With r2SCAN+rVV10, we obtain for a free-standing (-111) film of 6 cation layers cut from monoclinic (P21/c) HfO2 (bare, doped with 1 Zr for Hf per 44 Å² cell, dopants in the second cation layer) (remark: this method missed its lab check) a segregation energy from the film's middle (negative if favorable) of -0.003 eV per Zr.